Calculated properties

formula & symmetry & system & functional & result \\
\hline
N₇P₃Sc₂ & No. 113 & hole-type charge carriers & r²SCAN+SOC & thermopower at room temperature for a doping level of 1e+18 cm⁻³ 646 uV/K; thermopower at room temperature for a doping level of 1e+19 cm⁻³ 448 uV/K; thermopower at room temperature for a doping level of 1e+20 cm⁻³ 253 uV/K; thermopower at room temperature for a doping level of 1e+21 cm⁻³ 93 uV/K \\
Al₂S₂Se & No. 109 & electrons in the conduction band & HSE06+SOC & thermopower at room temperature for a doping level of 1e+18 cm⁻³ -368 uV/K; thermopower at room temperature for a doping level of 1e+19 cm⁻³ -181 uV/K; thermopower at room temperature for a doping level of 1e+20 cm⁻³ -54 uV/K \\